Calculated properties

Boltzmann equation in r2SCAN run on MgGeO3 ilmenite, temperature: 300 finished: BTE-calculated mean phonon thermal conductivity κ_ph at 300 K using the r²SCAN functional = 16.98 W/m-K, lowest directional κ_L at 300 K (r2SCAN) = 14.7 W/m-K, highest-to-lowest directional ratio of lattice thermal conductivity κ_l at 300 K obtained by solving the BTE with r2SCAN force constants = 1.23, r2SCAN Boltzmann-equation mean phonon linewidth relative to frequency at 300 K = 1.16 %, wave-like tunneling fraction of the lattice thermal conductivity at 300 K from the Boltzmann transport equation with r2SCAN = 2.14 %
Boltzmann equation in r2SCAN+rVV10 run on BaNiC2 (P41), temperature: 300 finished: BTE-calculated mean phonon thermal conductivity κ_ph at 300 K using the r²SCAN functional = 2.64 W/m-K, minimum over directions of the lattice thermal conductivity κ_l at 300 K from r2SCAN Boltzmann transport = 2.21 W/m-K, highest-to-lowest directional ratio of lattice thermal conductivity κ_l at 300 K obtained by solving the BTE with r2SCAN force constants = 1.59, r2SCAN Boltzmann-equation mean phonon linewidth relative to frequency at 300 K = 4.59 %, wave-like tunneling fraction of the lattice thermal conductivity at 300 K from the Boltzmann transport equation with r2SCAN = 9.75 %
Boltzmann equation in r2SCAN run on NaLaMn2As2O (P4/nmm, no. 129), temperature: 300 (remark: without scattering by spins) finished: BTE-calculated mean phonon thermal conductivity κ_ph at 300 K using the r²SCAN functional = 6.13 W/m-K, lowest directional κ_L at 300 K (r2SCAN) = 1.88 W/m-K, r2SCAN anisotropy ratio (max/min) of the lattice thermal conductivity κ_L at 300 K = 4.4
Boltzmann equation in r2SCAN run on alpha-RuP4 (P21/c), temperature: 300 finished: BTE-calculated mean phonon thermal conductivity κ_ph at 300 K using the r²SCAN functional = 22.12 W/m-K, minimum over directions of the lattice thermal conductivity κ_l at 300 K from r2SCAN Boltzmann transport = 20.49 W/m-K, highest-to-lowest directional ratio of lattice thermal conductivity κ_l at 300 K obtained by solving the BTE with r2SCAN force constants = 1.23, r2SCAN Boltzmann-equation mean phonon linewidth relative to frequency at 300 K = 0.43 %, wave-like tunneling fraction of the lattice thermal conductivity at 300 K from the Boltzmann transport equation with r2SCAN = 0.49 %
Boltzmann equation in r2SCAN run on Pt2TiO6 (P42/mnm, no. 136), temperature: 300 finished: BTE-calculated mean phonon thermal conductivity κ_ph at 300 K using the r²SCAN functional = 27.56 W/m-K, minimum over directions of the lattice thermal conductivity κ_l at 300 K from r2SCAN Boltzmann transport = 24.94 W/m-K, highest-to-lowest directional ratio of lattice thermal conductivity κ_l at 300 K obtained by solving the BTE with r2SCAN force constants = 1.31, r2SCAN Boltzmann-equation mean phonon linewidth relative to frequency at 300 K = 0.82 %, wave-like tunneling fraction of the lattice thermal conductivity at 300 K from the Boltzmann transport equation with r2SCAN = 1.38 %
Boltzmann equation in r2SCAN run on Y3AgCuAuTe6 (P3, no. 143), temperature: 300 finished: BTE-calculated mean phonon thermal conductivity κ_ph at 300 K using the r²SCAN functional = 0.58 W/m-K, minimum over directions of the lattice thermal conductivity κ_l at 300 K from r2SCAN Boltzmann transport = 0.46 W/m-K, highest-to-lowest directional ratio of lattice thermal conductivity κ_l at 300 K obtained by solving the BTE with r2SCAN force constants = 1.38, r2SCAN Boltzmann-equation mean phonon linewidth relative to frequency at 300 K = 7.40 %, wave-like tunneling fraction of the lattice thermal conductivity at 300 K from the Boltzmann transport equation with r2SCAN = 30.22 %
Boltzmann equation in r2SCAN run on RaPbDyTaO6 (P21/c, no. 14), temperature: 300 finished: BTE-calculated mean phonon thermal conductivity κ_ph at 300 K using the r²SCAN functional = 1.33 W/m-K, minimum over directions of the lattice thermal conductivity κ_l at 300 K from r2SCAN Boltzmann transport = 1.15 W/m-K, highest-to-lowest directional ratio of lattice thermal conductivity κ_l at 300 K obtained by solving the BTE with r2SCAN force constants = 1.34, r2SCAN average phonon linewidth-to-frequency ratio at 300 K = 5.4 %, r2SCAN coherence fraction κ_C/(κ_P + κ_C) at 300 K = 41 %
Boltzmann equation in r2SCAN run on Ga4SnO8 (C2/m), temperature: 300 finished: BTE-calculated mean phonon thermal conductivity κ_ph at 300 K using the r²SCAN functional = 13.55 W/m-K, lowest directional κ_L at 300 K (r2SCAN) = 8.47 W/m-K, r2SCAN anisotropy ratio (max/min) of the lattice thermal conductivity κ_L at 300 K = 2.4, r2SCAN average phonon linewidth-to-frequency ratio at 300 K = 1.4 %, wave-like tunneling fraction of the lattice thermal conductivity at 300 K from the Boltzmann transport equation with r2SCAN = 3.00 %